Crystal & Space group & Functional & Remark & Conduction-band effective mass [m_e] \\
\hline
Tl$_2$In$_3$Cl$_2$Br$_3$ & Cm, no. 8 & r²SCAN & doubtful & 0.31 \\
RbScPH & P6$_3$mc, no. 186 & r²SCAN & - & 1.61 \\
Cs$_2$K$_2$BeBi$_2$ & R3m, no. 160 & PBEsol & - & 0.23 \\
CsNaPbF6 & P312 & r2SCAN+rVV10 & - & 1.18 \\
P2S3 & Pnma & r2SCAN+D3(BJ) & - & 0.41 \\
Cs$_2$KMoBrF$_5$ & I4mm, no. 107 & PBEsol & - & 4.06 \\
Na$_2$LiAgBe$_4$Sb$_4$ & C2/m, no. 12 & LDA & - & 0.39 \\
BiSbS$_2$F$_2$ & Pmn2$_1$, no. 31 & r2SCAN+D3(BJ) & - & 0.48 \\
Ba$_4$FeCoO$_6$ & C2/m, no. 12 & HSE06 & doubtful & 0.45 \\
Cd$_4$HgSSeTe$_3$ & Cm, no. 8 & r²SCAN & - & 0.07 \\
SrBeSbH & P3m1, no. 156 & HSE06 & - & 0.46 \\
LiAgSc$_2$S$_4$ & I$\bar{4}$, no. 82 & AM05 & - & 1.03 \\